Calculated properties

the reaction BHN(C(CH3)(NCH3))(CH3)* → BN(C(CH3)(NCH3))(CH3)* + H* on Ru(10-15) by harmonic transition-state theory on RPBE//rev-vdW-DF2 (remark: a bond is so stretched that an adsorbate may be little more than its pieces) → log10 of the forward rate constant in s⁻¹ (200 °C) 9.1, log10 of the forward rate constant in s⁻¹ (300 °C) 9.7, log10 of the forward rate constant in s⁻¹ (400 °C) 10.1